DFT results

Compound; Symmetry; Case; Theory; Result
Ni2SnSb; R-3m, rhombohedral; lattice fixed to that of Au2SnSb; AM05; "density of states within about 0.2 eV of the Fermi energy 0.701 states/eV per atom; average electron speed at the Fermi level 5.206 10⁵ m/s"
ZrAuZn2; Fm-3m, cubic; lattice fixed to that of TiAuZn2; r2SCAN; "density of states within about 0.2 eV of the Fermi energy 0.438 states/eV per atom; average electron speed at the Fermi level 5.000 10⁵ m/s; Drude ħω_p (rms average over x, y and z) 4.786 eV; direction-averaged resistivity scaling figure of merit (ρ_0λ) 12.30 10⁻¹⁶ Ω m²"
BaNi; P63/mmc, hexagonal; -; HSE06; density of states within about 0.2 eV of the Fermi energy 0.316 states/eV per atom
Zr3SeTe5; P3m1, trigonal; +1.6% equibiaxial strain in (0001); LDA; density of states within about 0.2 eV of the Fermi energy 0.279 states/eV per atom